Compound; Case; Theory; Remark; Result
1,3-CHD* on Mo(110) precovered with 10.7 CO nm⁻²; 1.12 nm² cell, chd: 1,3-cyclohexadiene; rev-vdW-DF2; this method missed its lab check on clean surfaces; adsorption energy (negative if bound) -0.56 eV
cyclo-CH(CH₂CH₃)CH₂CH₂CH₂CH₂ adsorbed on Rh(100); -; r2SCAN+rVV10//rev-vdW-DF2; the same calculation in rev-vdW-DF2 missed its lab check; "adsorption energy (negative if bound) -1.12 eV; formation energy (against CH4(g) and H2(g)) 4.15 eV"